Simulation summary

a-HfO₂/a-SiO₂ between TiN(001) electrodes with 1.7 extra O atoms per nm², O atom (bonded to 1 Ti at 1.96 Å and 2 Hf at 2.00 to 2.13 Å; 2.7 Å from the defect's centre; 1.9 Å into the amorphous HfO2 from the electrode's outer plane) at interstitial F (1.8 Å into the amorphous HfO2 from the electrode's outer plane) in a stack by DFT (r2SCAN) (remark: one small model of the interface; includes a wider rearrangement of the stack) → O Bader charge (ground state) -1.28 e, number of electrons gained by the core-ionized atom in bands within ~1 eV of E_F -0.01